Computed values

thermal ALD of MoSi2 on Mo/Si-terminated tetragonal MoSi2(110) from Mo(PF3)6, then Si3H8, doses: 10 Pa for 2 s then 100 Pa for 10 s, with 5 s purges by a mean-field microkinetic model on optB88-vdW//rev-vdW-DF2 (worse than guessing on published processes) (remark: this model missed its lab check; no growth of MoSi2; that may be false, as this functional puts deposition too far uphill) → net Mo atom uptake per ALD cycle at 100 °C 0.00 atoms/nm², net Si atom uptake per ALD cycle at 100 °C 0.00 atoms/nm², net Mo atom uptake per ALD cycle at 200 °C 0.00 atoms/nm², net Si atom uptake per ALD cycle at 200 °C 0.00 atoms/nm², net Mo atom uptake per ALD cycle at 300 °C 0.00 atoms/nm², net Si atom uptake per ALD cycle at 300 °C 0.00 atoms/nm²
thermal MoO₂Cl₂/NH₃/H₂ ALD of Mo₂N on β-Mo₂N(001) with Mo/N termination, doses: 10 Pa for 2 s then 100 Pa for 10 s then 100 Pa for 10 s, with 5 s purges by a mean-field microkinetic model on rev-vdW-DF2 (worse than guessing on published processes) (remark: this model missed its lab check; the model lacks some of a nitride's states, so a lack of growth may be false; saturation is unsure, as dense layers rebuild the surface; self-limited growth, off the film's composition) → net Mo atom uptake per ALD cycle at 400 °C 0.67 atoms/nm², net N atom uptake per ALD cycle at 400 °C 0.59 atoms/nm²
thermal ALD, film: Mo₅Si₃, starting surface: Mo₅Si₃(110), Si-terminated, pulse sequence: Mo(C₆H₆)₂, SiH₂Cl₂, doses: 10 Pa for 2 s then 100 Pa for 10 s, with 5 s purges by a mean-field microkinetic model on rev-vdW-DF2 (worse than guessing on published processes) (remark: this model missed its lab check; the model has no sink for the precursor's carbon, so any that stays limits growth; some by-products' volatility is assumed; no growth of Mo5Si3; that may be false, as this functional puts deposition too far uphill; the lack of growth may be false, as a ligand can't leave in the model) → net Mo atom uptake per ALD cycle at 100 °C 0.00 atoms/nm², net Si atom uptake per ALD cycle at 100 °C 0.00 atoms/nm²
Mo thermal ALD on Mo(111) (precursor: Mo(C5H5)(CO)2(NO), reactant: N₂H₄), doses: 10 Pa for 2 s then 100 Pa for 10 s, with 5 s purges by a mean-field microkinetic model on optB88-vdW//rev-vdW-DF2 (worse than guessing on published processes) (remark: this model missed its lab check; the precursor already loosens a ligand as it lands; the model has no sink for the precursor's carbon, so any that stays limits growth; saturation is unsure, as dense layers rebuild the surface; no growth of Mo, with solid Mo2C favoured; that may be false, as this functional puts deposition too far uphill) → net Mo atom uptake per ALD cycle at 400 °C 0.00 atoms/nm²